HSE06 run on CrGa (Pm-3m) finished: net magnetization = 0.00 μB per atom
PBEsol+DMFT run on Ti2TaAl3 (Cmmm), uniaxial strain ∥ [100]: -3.6%, transverse dimensions constant finished: maximum dynamically screened moment of a d shell in the paramagnetic state = 0.210 μB, largest instantaneous d-shell moment m_inst = 1.633 μB, quasiparticle mass renormalisation = 1.161